First-principles data

DFT-PBEsol gives the A step, running along a close-packed direction and exposing a square microfacet, on Ti-terminated (111) terraces of titanium(III) nitride (TiN) (Fm-3m, No. 225) (not reconstructed, height of one monolayer) (remark: the same calculation in r2SCAN+rVV10 missed its lab check; the unreconstructed terrace may be unstable against steps) an E_step per unit length (extrapolated to L → ∞ from terrace widths L = 4.3–12.0 Å) of -207.6 meV/Å.